When Mn substituting for one Al atom in the first layer of the Al(111) surface is calculated with rev-vdW-DF2 (remark: this method missed its lab check on pure metals), the substitution energy (Mn taken from a free Mn atom, Al returned to solid Al) is -3.88 eV and the segregation energy (from the like site 4.7 Å deep, negative if this site is favored) is 0.39 eV. We ran scalar-relativistic Hartree-Fock on an isolated pair of neutral Co and Ir atoms (lowest electronic state found, head-on collision, by centre-of-mass energy) (remark: not checked against measurements; lacks spin-orbit coupling, which matters here) and found that its distance of closest approach (at 3 eV) is 1.883 Å, its distance of closest approach (at 10 eV) is 1.631 Å, its distance of closest approach (at 30 eV) is 1.355 Å and its distance of closest approach (at 100 eV) is 1.077 Å.